Computed values

* amorphous InGaZnO4, Ga atom (bonded to 4 O; 2.58 Å from the defect) at interstitial H (charge +1; as a hydroxyl; nearest metals In at 2.3 Å, Ga at 2.4 Å, In at 2.5 Å, Ga at 2.6 Å and Ga at 2.9 Å): LAK on r2SCAN geometries (remark: such values missed their lab check; a learned potential made the glass) quadrupole interaction constant C_Q of the ⁷¹Ga nucleus -22.0 MHz